LC-ωPBE-D3(BJ)/SMD//B3LYP-D4 with no outer waters predicts that the aqueous conversion of [Sc(C5H7O2)(H2O)5]²⁺ (capped trigonal prismatic, singlet, ligand bound by 2 carbonyl O) to [Sc(C5H7O2)(H2O)6]²⁺ (square antiprismatic, singlet, ligand bound by 2 carbonyl O) (balanced by liquid water; ligand, in any protonation state: acetylacetonate) (remark: not checked against measurements) has a standard Gibbs energy change (ΔG°, 25 °C) of 17.8 kJ mol⁻¹.